Calculations on TiTaNbIr (space group F-43m) with DFT (r2SCAN) yield a lattice constant a of 6.368 Å, a density of 13.22 g/cm³ and a mean distance to the nearest neighbour of 2.758 Å. With vdW-DF2, we obtain for MgZr4Zn (space group P4/mmm) (remark: doubtful: it relaxed to a cell whose proportions differ from the given one's by over 8%) a volume of 23 Å³/atom. Calculations on NiRhAl2 (space group R3m) with HSE12s+SOC yield a volume of 14 Å³/atom. Calculations on LaPdZnGe2 (space group I-4m2) (-1% biaxial strain in the (110) plane) with PET-MAD-S 1.6 (machine-learned potential) yield a lowest optical phonon at the zone centre (negative if imaginary) of 28.29 cm⁻¹. Calculations on Sn3Si2Ge (space group Imm2) with DFT-PBEsol yield a transverse speed of sound in a polycrystal of 2.731 km/s and an elastic Debye temperature of 299.6 K. With HISS+SOC, we obtain for MgHg4Se4Te (space group I-4m2) (+2.4% biaxial strain in the (001) plane) a computed smallest direct gap of 0.431 eV, an energy relative to the unstrained cell of 5.019 meV/atom and a mean in-plane stress, positive in tension of 1.139 GPa. With DFT-PBEsol, we obtain for Sr2RuAuSi2 (space group P-4m2) a volume of 23 Å³/atom. Calculations on MgHg3Te4 (space group P-43m) with DFT (r2SCAN) yield a lowest optical phonon at the zone centre (negative if imaginary) of 14.27 cm⁻¹.